Computed values

| crystal | symmetry | method | effective isotropic shear modulus μ [GPa] | polycrystalline elastic modulus E [GPa] | aggregate Poisson's ratio | stiffness matrix element C11 [GPa] | stiffness matrix element C12 [GPa] | stiffness matrix element C13 [GPa] |
|---|---|---|---|---|---|---|---|---|
| Tb3Fe5O12 (terbium iron garnet) | #230 | BEEF-vdW | 66.7 | 173 | 0.300 | 233 | 99.5 | 99.5 |